4H-SiC (space group P63mc), interstitial Na, 4H polytype, charge +1 / r²SCAN / distance from Na to each of its 4th through 6th closest Si neighbors 2.47 Å / k$_{stretch}$(Na–Si) for the 4th–6th nearest Si 5.0 eV/Å²
Si, Na interstitial (Na$_\text{i}$), net charge +1 e / GGA-PBEsol (remark: its small supercell probably lowers the symmetry) / separation between the sodium atom and each of its 4 nearest silicon atoms 2.50 Å / stretching force constant between sodium and each of its 4 nearest silicon atoms 4.5 eV/Å² / distance from Na to each of its 5th through 10th closest Si neighbors 2.77 Å / k$_{stretch}$(Na–Si) for the 5th–10th nearest Si 2.1 eV/Å²